Calculated properties

Within PET-MAD-S 1.6 (machine-learned potential), a sheet of Al5GaSe6 is found to have a mean in-plane Young's modulus of the sheet of 75.17 N/m. The (110) surface of zinc-blende InSb (F-43m) (7.0 Å film) was studied in GGA-PBE, where its surface energy equals 0.37 J/m². In the lab, Ge (Fd-3m) shows a longitudinal speed of sound of 5400 m/s, or 5.4 km/s, a transverse speed of sound of 3.2 km/s (cubic) and a Debye temperature of 366 K (cubic, 300 K). diamond-cubic Ge (Fd-3m) was studied in MACE-MPA-0 (machine-learned potential), where its longitudinal speed of sound in a polycrystal equals 5.019 km/s, its transverse speed of sound in a polycrystal equals 2.867 km/s and its elastic Debye temperature equals 331.7 K. Within GGA-PBE, CuAu-ordered AlGaN2 is found to have a calculated widest gap near the Fermi level of 2.656 eV and a calculated gap between filled and empty levels of 2.656 eV. W at the Mo position (W(Mo)) in hexagonal ZrMoS4 (No. 187) (1 in every 4 substituted) was studied in SevenNet-l3i5 (machine-learned potential) (remark: doubtful: it includes the strain energy of another functional's geometry), where its substitution energy equals 0.08 eV. A neutral Cr-site vacancy (V(Cr)) in rhombohedral CrCl3 (32-atom supercell, Cr-rich conditions) was studied in r2SCAN+rVV10 (remark: doubtful: it includes the strain energy of another functional's geometry), where its formation energy equals 7.73 eV. As measured, Ag (Fm-3m) has a mean surface energy of 1.14 J/m² (crystal-vapor). Within GGA-PBEsol, the (001) surface of Ag (Fm-3m) (6.2 Å film) (remark: doubtful: it includes the strain energy of another functional's geometry) is found to have a surface energy of 1.11 J/m². Within LDA, the (010) face of orthorhombic Hf2CN (No. 59) (6.8 Å slab) (remark: doubtful: it includes the strain energy of another functional's geometry) is found to have a surface energy of 2.11 J/m². A neutral Zn-site vacancy (V(Zn)) (site 2 of 3) in monoclinic MgHgZn3S5 (No. 8) (supercell of 30 atoms) was studied in GGA-PBE (remark: doubtful: the moment doesn't fit the electron count, so bands are partly filled on this k-mesh), where its net spin moment of the cell equals 1.568 μB and its largest spin moment on one atom equals 0.229 μB. Within SevenNet-l3i5 (machine-learned potential), rhombohedral YGaO3 (No. 161) is found to have a transverse speed of sound in a polycrystal of 3.248 km/s and an elastic Debye temperature of 474.5 K. Within r²SCAN, a (110)-oriented slab of MgTiAgTl (thickness ≈ 10 Å, Ga substituted for the outermost Tl) (remark: doubtful) is found to have a density of states at the Fermi level of 0.548 states/eV per atom. Within r²SCAN, stranskiite (CuZn2As2O8) is found to have a net magnetic moment of 0.08 μB per atom.